Simulation summary

Calculations on one impact of a neutral 25 eV Cl atom on fluorinated m-HfO₂(1̄11) (18.3 F/nm²) (normal incidence, impact parameters 1.14 Å to F (1.0 Å above the surface) and 1.30 Å to Hf (0.5 Å below), slab at 0 K, depth measured from the topmost host atom, positive inward) with r²SCAN molecular dynamics (remark: one trajectory, not a mean) yield a kinetic energy of the projectile (at 35.4 fs) of 6.96 eV, a kinetic energy of the projectile (at 41.6 fs) of 5.26 eV, a kinetic energy of the projectile (at 74.3 fs) of 2.95 eV, a kinetic energy of the projectile (at 106.4 fs) of 2.18 eV, a kinetic energy of the projectile (at 152.2 fs) of 1.01 eV and a kinetic energy of the projectile (at 211.3 fs) of 0.73 eV.
Calculations on one impact of a neutral 25 eV H atom on F/Si(100) at a coverage of 13.5 atoms/nm² (starting from the clean p(2×2) buckled-dimer surface) (perpendicular incidence, aimed 0.1 Å off the highest Si atom, path 1.30 Å from F (0.8 Å above the top) and 1.50 Å from F (0.6 Å above the top), substrate at 0 K, depths from the host's highest atom, positive downward, negative above) with r²SCAN molecular dynamics (remark: the pseudopotentials make the closest collision's repulsion too low; one trajectory, not a mean) yield a kinetic energy of the projectile (at 0.1 fs) of 25.02 eV, a kinetic energy of the projectile (at 1 fs) of 24.99 eV, a kinetic energy of the projectile (at 2 fs) of 24.71 eV, a kinetic energy of the projectile (at 2.9 fs) of 23.44 eV, a kinetic energy of the projectile (at 4 fs) of 9.04 eV and a kinetic energy of the projectile (at 4.5 fs) of 0.12 eV.
Calculations on one impact of a neutral 25 eV Ar atom on clean (110)-oriented copper surface (projectile launched perpendicular to the surface, aimed to miss top-layer copper by 1.25 Å and copper 1.1 Å deep by 1.01 Å, 0 K substrate, depths taken from the highest host atom, negative above it) with r²SCAN molecular dynamics (remark: one trajectory, not a mean) yield a kinetic energy of the projectile (at 1.2 fs) of 25.03 eV, a kinetic energy of the projectile (at 7.1 fs) of 25.03 eV, a kinetic energy of the projectile (at 13 fs) of 24.91 eV, a kinetic energy of the projectile (at 19 fs) of 24.20 eV, a kinetic energy of the projectile (at 25.1 fs) of 20.47 eV and a kinetic energy of the projectile (at 32.3 fs) of 13.02 eV.
With r²SCAN molecular dynamics, we obtain for one impact of a neutral 25 eV Ar atom on α-cristobalite SiO2(101) with 4.9 F per nm² (incident along the normal, on a line that passes 0.67 Å from F 0.9 Å above the top and 1.21 Å from Si 0.6 Å below the top, slab at 0 K, depths below the host's highest atom, negative above it) (remark: one trajectory, not a mean) a kinetic energy of the projectile (at 54.7 fs) of 3.87 eV, a kinetic energy of the projectile (at 102.6 fs) of 1.62 eV, a kinetic energy of the projectile (at 122.7 fs) of 2.25 eV, a kinetic energy of the projectile (at 141.4 fs) of 2.69 eV and a kinetic energy of the projectile (at 177.4 fs) of 2.78 eV.
With r²SCAN molecular dynamics, we obtain for one impact of a neutral 15 eV Ar atom on clean TiN(100) surface (polar angle 0°, impact parameter 1.08 Å relative to the outermost N and 1.12 Å relative to Ti 0.2 Å below the top, 0 K, depth referenced to the highest host atom (negative above)) (remark: one trajectory, not a mean) a kinetic energy of the projectile (at 61.5 fs) of 1.22 eV, a kinetic energy of the projectile (at 81.2 fs) of 2.93 eV, a kinetic energy of the projectile (at 98 fs) of 3.79 eV, a kinetic energy of the projectile (at 112 fs) of 3.97 eV, a kinetic energy of the projectile (at 126.1 fs) of 4.00 eV and a kinetic energy of the projectile (at 140.1 fs) of 3.98 eV.
Calculations on one impact of a neutral 35 eV Ar atom on Si₀.₅Ge₀.₅(100)-2×1 passivated with one chlorine atom per dimer atom (incident along the surface normal, impact point 0.1 Å from the centre of the widest gap among the topmost atoms, path 1.85 Å from Ge at 1.2 Å below the top and 0.23 Å from Ge at 2.5 Å below the top, substrate at 0 K, depths relative to the highest host atom, positive downward) with r²SCAN molecular dynamics (remark: one trajectory, not a mean) yield a kinetic energy of the projectile (at 234.2 fs) of 2.86 eV.
Calculations on one impact of a neutral 50 eV Ar atom on Si₃N₄ (amorphous, with F and NH, rearranged) (incident 30° off normal, on a line 1.59 Å from H 1.0 Å below the top and 1.66 Å from N 1.8 Å below the top, slab at 0 K, depth measured down from the highest host atom, negative above it) with r²SCAN molecular dynamics (remark: one trajectory, not a mean; a learned potential made the glass) yield a kinetic energy of the projectile (at 27.5 fs) of 23.56 eV, a kinetic energy of the projectile (at 28.8 fs) of 19.55 eV, a kinetic energy of the projectile (at 101.9 fs) of 1.07 eV, a kinetic energy of the projectile (at 247.8 fs) of 0.08 eV, a kinetic energy of the projectile (at 369.3 fs) of 0.07 eV and a kinetic energy of the projectile (at 531.3 fs) of 0.13 eV.
Calculations on one impact of a neutral 25 eV Ar atom on ML WSe₂ (polar angle 0°, impact parameter 1.12 Å relative to the outermost Se and 1.16 Å relative to W 1.7 Å below the top, 0 K, depth referenced to the highest host atom (negative above)) with r²SCAN molecular dynamics (remark: one trajectory, not a mean) yield a kinetic energy of the projectile (at 59.8 fs) of 3.11 eV, a kinetic energy of the projectile (at 75 fs) of 4.73 eV, a kinetic energy of the projectile (at 88.1 fs) of 5.65 eV, a kinetic energy of the projectile (at 112.3 fs) of 6.18 eV and a kinetic energy of the projectile (at 124.1 fs) of 6.20 eV.
Calculations on one impact of a neutral 5 eV Cl atom on clean (110)-oriented tungsten surface (projectile launched perpendicular to the surface, aimed to miss top-layer tungsten by 0.87 Å and tungsten 2.1 Å deep by 0.84 Å, 0 K substrate, depths taken from the highest host atom, negative above it) with r²SCAN molecular dynamics (remark: the total energy wasn't well conserved; one trajectory, not a mean) yield a kinetic energy of the projectile (at 1.3 fs) of 6.72 eV, a kinetic energy of the projectile (at 11.4 fs) of 7.72 eV, a kinetic energy of the projectile (at 20.9 fs) of 8.42 eV, a kinetic energy of the projectile (at 32.9 fs) of 2.75 eV, a kinetic energy of the projectile (at 34.9 fs) of 2.09 eV and a kinetic energy of the projectile (at 46.4 fs) of 5.69 eV.